DFT results

[DFT-r2SCAN] HfO2 [#29], H–Mg complex (H_{i}–Mg_{Hf}), in its lowest form at each charge (remark: not checked against measurements): lowest principal elastic dipole moment at charge -1 and EF = Ev (positive sign: defect expands the lattice) = 0.2 eV, intermediate principal double-force moment of the defect (elastic dipole, positive = expansive), charge -1, Fermi level at the top of the valence band = 2.7 eV, highest principal component of the elastic dipole tensor, P_max (charge state -1, Fermi level at the valence band maximum, positive for expansion of the host) = 5.3 eV
[DFT-HSE06] Cu2O [Pn-3m], vacancy of Cu, in its lowest form at each charge (remark: not checked against measurements): lowest principal elastic dipole moment at charge -1 and EF = Ev (positive sign: defect expands the lattice) = -4.2 eV, intermediate principal double-force moment of the defect (elastic dipole, positive = expansive), charge -1, Fermi level at the top of the valence band = -4.2 eV, highest principal component of the elastic dipole tensor, P_max (charge state -1, Fermi level at the valence band maximum, positive for expansion of the host) = -3.3 eV
[DFT-HSE06] β-Si3N4, Ta interstitial defect (Ta_{i}), in its lowest form at each charge (remark: the supercell may bias an open shell's anisotropy; not checked against measurements): P_min (q = 0), lowest principal value of the elastic dipole tensor Pij (P > 0 for expansion) = 0.5 eV, intermediate eigenvalue of the elastic dipole tensor in charge state 0 (positive for lattice expansion) = 0.5 eV, elastic dipole tensor, max. principal value (q = 0, > 0 for expansion) = 18.8 eV
[DFT-r2SCAN] HfZrO4 [Pc], F on O's site next to Si on Hf's site, an ordered alloy, in its lowest form at each charge (remark: not checked against measurements): lowest principal elastic dipole moment at charge -1 and EF = Ev (positive sign: defect expands the lattice) = 1.3 eV, intermediate principal double-force moment of the defect (elastic dipole, positive = expansive), charge -1, Fermi level at the top of the valence band = 12.5 eV, highest principal component of the elastic dipole tensor, P_max (charge state -1, Fermi level at the valence band maximum, positive for expansion of the host) = 15.3 eV
[DFT-r2SCAN] MgO [Fm-3m], interstitial C, in the lowest form on its migration path (remark: the supercell may bias an open shell's anisotropy; not checked against measurements): P_min (q = 0), lowest principal value of the elastic dipole tensor Pij (P > 0 for expansion) = 15.8 eV, intermediate eigenvalue of the elastic dipole tensor in charge state 0 (positive for lattice expansion) = 15.8 eV, elastic dipole tensor, max. principal value (q = 0, > 0 for expansion) = 24.5 eV
[DFT-HSE06] bixbyite In2O3 [#206], Ru dopant on an In site (RuIn), in its lowest form at each charge (remark: the supercell may bias an open shell's anisotropy; not checked against measurements): P_min (q = 0), lowest principal value of the elastic dipole tensor Pij (P > 0 for expansion) = -6.6 eV, intermediate eigenvalue of the elastic dipole tensor in charge state 0 (positive for lattice expansion) = -5.7 eV, elastic dipole tensor, max. principal value (q = 0, > 0 for expansion) = -5.7 eV
[DD-r2SCAN] ZnGaInO4 [#10], Au dopant on a Ga site (AuGa), with its cations ordered, in its lowest form at each charge (remark: not checked against measurements): P_min (q = 0), lowest principal value of the elastic dipole tensor Pij (P > 0 for expansion) = 6.3 eV, intermediate eigenvalue of the elastic dipole tensor in charge state 0 (positive for lattice expansion) = 8.8 eV, elastic dipole tensor, max. principal value (q = 0, > 0 for expansion) = 16.6 eV
[DFT-PBEsol] 4H-SiC, Co interstitial defect (Co_{i}), in the lowest form on its migration path (remark: the supercell may bias an open shell's anisotropy; not checked against measurements): lowest principal elastic dipole moment at charge +1 and EF = Ev (positive sign: defect expands the lattice) = 3.9 eV, intermediate principal double-force moment of the defect (elastic dipole, positive = expansive), charge +1, Fermi level at the top of the valence band = 13.3 eV, highest principal component of the elastic dipole tensor, P_max (charge state +1, Fermi level at the valence band maximum, positive for expansion of the host) = 13.3 eV
[DFT-r2SCAN] low quartz (SiO2), C interstitial defect (C_{i}), in its lowest form at each charge (remark: the supercell may bias an open shell's anisotropy; not checked against measurements): lowest principal elastic dipole moment at charge -1 and EF = Ev (positive sign: defect expands the lattice) = -5.3 eV, intermediate principal double-force moment of the defect (elastic dipole, positive = expansive), charge -1, Fermi level at the top of the valence band = 3.3 eV, highest principal component of the elastic dipole tensor, P_max (charge state -1, Fermi level at the valence band maximum, positive for expansion of the host) = 8.1 eV
[DFT-r2SCAN] AlN, Li–B complex (LiAl–BAl), in its lowest form at each charge (remark: not checked against measurements): P_min (q = 0), lowest principal value of the elastic dipole tensor Pij (P > 0 for expansion) = -11.2 eV, intermediate eigenvalue of the elastic dipole tensor in charge state 0 (positive for lattice expansion) = -7.9 eV, elastic dipole tensor, max. principal value (q = 0, > 0 for expansion) = -4.7 eV
[DFT-r2SCAN] C [#227], N substitutional (NC), in its lowest form at each charge: lowest principal elastic dipole moment at charge -1 and EF = Ev (positive sign: defect expands the lattice) = -4.5 eV, intermediate principal double-force moment of the defect (elastic dipole, positive = expansive), charge -1, Fermi level at the top of the valence band = -4.5 eV, highest principal component of the elastic dipole tensor, P_max (charge state -1, Fermi level at the valence band maximum, positive for expansion of the host) = 29.4 eV
[DFT-r2SCAN] θ-Al2O3 [#12], N dopant on an O site (NO), in its lowest form at each charge (remark: the supercell may bias an open shell's anisotropy; not checked against measurements): P_min (q = 0), lowest principal value of the elastic dipole tensor Pij (P > 0 for expansion) = 0.4 eV, intermediate eigenvalue of the elastic dipole tensor in charge state 0 (positive for lattice expansion) = 4.0 eV, elastic dipole tensor, max. principal value (q = 0, > 0 for expansion) = 4.7 eV
[DFT-HSE06] β-Ga2O3 [#12], Cu dopant on a Ga site (CuGa), in its lowest form at each charge (remark: the supercell may bias an open shell's anisotropy; not checked against measurements): lowest principal elastic dipole moment at charge +1 and EF = Ev (positive sign: defect expands the lattice) = -2.9 eV, intermediate principal double-force moment of the defect (elastic dipole, positive = expansive), charge +1, Fermi level at the top of the valence band = 1.7 eV, highest principal component of the elastic dipole tensor, P_max (charge state +1, Fermi level at the valence band maximum, positive for expansion of the host) = 3.0 eV
[DD-r2SCAN] monoclinic ZrO2, vacancy–F complex (VO–FO), in its lowest form at each charge (remark: not checked against measurements): lowest principal elastic dipole moment at charge -1 and EF = Ev (positive sign: defect expands the lattice) = -1.3 eV, intermediate principal double-force moment of the defect (elastic dipole, positive = expansive), charge -1, Fermi level at the top of the valence band = 0.9 eV, highest principal component of the elastic dipole tensor, P_max (charge state -1, Fermi level at the valence band maximum, positive for expansion of the host) = 9.0 eV
[RPBE] CaF2-type CoSi2, W dopant on a Co site (WCo) (remark: not checked against measurements): lowest eigenvalue of the elastic dipole tensor (positive for lattice expansion) = 3.9 eV, P2, elastic dipole tensor eigenvalue with P1 ≤ P2 ≤ P3 (positive for expansion) = 15.5 eV, highest principal component of the elastic dipole tensor, P_max (positive for expansion of the host) = 15.5 eV
[DD-r2SCAN] diamond cubic Si [Fd-3m], Sb on Si's site next to interstitial F, in its lowest form at each charge: P_min (q = 0), lowest principal value of the elastic dipole tensor Pij (P > 0 for expansion) = 11.6 eV, intermediate eigenvalue of the elastic dipole tensor in charge state 0 (positive for lattice expansion) = 11.9 eV, elastic dipole tensor, max. principal value (q = 0, > 0 for expansion) = 11.9 eV